{"compound": "amorphous InGaZnO4 (cooled at 3 K/ps)", "system": "O atom (bonded to 2 In and 2 Zn; 4.00 Å from the defect) at an O vacancy holding two H (charge +2; as one H on metal and a hydroxyl; the missing O was bonded to 3 Ga; nearest metals Ga at 1.6 Å, Ga at 2.1 Å, Ga at 2.7 Å, Ga at 2.9 Å and In at 3.4 Å)", "method": "DFT (r2SCAN)", "remark": "not checked against measurements; a learned potential made the glass; includes a lasting rearrangement of the glass; without the cell's charged background, about 0.2 eV higher per unit of positive charge; with the core hole its sign may differ", "ΔEB(O 1s, initial state) with respect to the pristine-film O average [eV]": 0.39, "O 1s binding energy shift in the initial-state approximation, relative to the same atom without the defect [eV]": 0.24}